DFT results

1. TiW2NbSe8 (space group P-6m2), neutral Nb-on-W antisite, 36-atom cell: HSE06 near-Fermi-level density of states (DOS, window half-width ≈ 0.4 eV) 0.297 states/eV per atom
2. trigonal SnAgAuInBi (space group P3m1): HSE06 near-Fermi-level density of states (DOS, window half-width ≈ 0.4 eV) 0.324 states/eV per atom